{"compound": "MgPbSe2", "space_group": "C2/m", "system": "(100) surface, 4.0 Å film", "method": "HSE12", "electron affinity χ [eV]": 2.30}
{"compound": "Rb2Cu2HfTe4 (110)", "space_group": "C2/m", "system": "11.9 Å slab", "method": "DFT-PBEsol", "electron affinity χ [eV]": 3.65}
{"compound": "SnI2", "space_group": "C2/m", "system": "2D form, 1 monolayer", "method": "hybrid DFT (HSE06)", "electron affinity χ [eV]": 3.60}
{"compound": "Na2HgF4 (010)", "space_group": "C2/m", "system": "5.1 Å slab", "method": "BEEF-vdW", "electron affinity χ [eV]": 4.27}
{"compound": "AlB2N2P (100)", "space_group": "I-4m2", "system": "7.4 Å slab", "method": "DFT (r2SCAN)", "electron affinity χ [eV]": 4.14}
{"compound": "Al2Te3 (010)", "space_group": "Cc", "system": "6.3 Å slab", "method": "rev-vdW-DF2", "electron affinity χ [eV]": 4.29}
{"compound": "MgHg2Se3 (100)", "space_group": "Imm2", "system": "8.6 Å slab", "method": "hybrid DFT (HSE06)", "electron affinity χ [eV]": 4.28}
{"compound": "SnPt3S4Se4", "space_group": "Cm", "system": "2D form, 1 monolayer", "method": "rVV10", "remark": "doubtful", "electron affinity χ [eV]": 4.93}
{"compound": "KLi2F3 (100)", "space_group": "I4/mmm", "system": "7.5 Å slab", "method": "N12-SX", "electron affinity χ [eV]": 0.98}
{"compound": "K2MnCl4Br2 (101)", "space_group": "I4/mmm", "system": "11.3 Å slab", "method": "hybrid DFT (HSE06)", "electron affinity χ [eV]": 5.68}
{"compound": "Cs2RbFeF6 (110)", "space_group": "Fm-3m", "system": "9.7 Å slab", "method": "DFT (LDA)", "electron affinity χ [eV]": 4.12}
{"compound": "Cd2ZnS2Te (010)", "space_group": "Cm", "system": "8.3 Å slab", "method": "DFT (r2SCAN)", "electron affinity χ [eV]": 3.77}
{"compound": "ordered Sn0.8Ge0.2Te (11-20)", "space_group": "R-3m", "system": "4.4 Å slab", "method": "DFT-PBEsol", "electron affinity χ [eV]": 3.87}
{"compound": "beta-SrHfS3 (100)", "system": "10.6 Å slab", "method": "DFT-PBEsol", "electron affinity χ [eV]": 4.49}
{"compound": "NiGeO3", "space_group": "R-3", "system": "(0001) surface, 18.2 Å film", "method": "hybrid DFT (HSE06)", "electron affinity χ [eV]": 2.16}
{"compound": "ordered InSe0.5S0.5 (100)", "space_group": "Pmn21", "system": "10.1 Å slab", "method": "mBEEF", "electron affinity χ [eV]": 4.33}
{"compound": "B3NPAs (010)", "space_group": "Cm", "system": "8.9 Å slab", "method": "DFT-PBEsol", "electron affinity χ [eV]": 4.42}
{"compound": "Ga3TeSeS", "system": "sheet", "method": "DFT (r2SCAN)", "remark": "doubtful", "electron affinity χ [eV]": 3.60}
{"compound": "ScPb2BiO6 (010)", "space_group": "P21/c", "system": "8.8 Å slab", "method": "N12", "electron affinity χ [eV]": 4.53}
{"compound": "PbSnTe2 (11-20)", "space_group": "R3m", "system": "8.8 Å slab", "method": "DFT-PBEsol", "electron affinity χ [eV]": 3.89}
{"compound": "Al2O3 (110)", "space_group": "C2/c", "system": "9.3 Å slab", "experimental value": "Al2O3 (phase not stated): electron affinity = 1.92 eV", "method": "DFT-PBEsol", "electron affinity χ [eV]": 4.02}
{"compound": "ordered InP0.25As0.75 (010)", "space_group": "Cm", "system": "6.4 Å slab", "method": "DFT (r2SCAN)", "electron affinity χ [eV]": 4.43}
{"compound": "ordered Sc0.2In0.6Ga0.2N (11-20)", "space_group": "R3m", "system": "3.4 Å slab", "method": "r2SCAN+rVV10", "electron affinity χ [eV]": 3.43}
{"compound": "KLiCrO4 (100)", "space_group": "I-4", "system": "8.3 Å slab", "method": "HSE12s", "electron affinity χ [eV]": 3.53}